With r²SCAN, we obtain for Be2AlNbO6 in R-3, No. 148 a first-step mass uptake from ice of 15.4 %.

With r²SCAN, we obtain for Al2SiO5 in I41/amd a first-step mass uptake from ice of 11.1 %.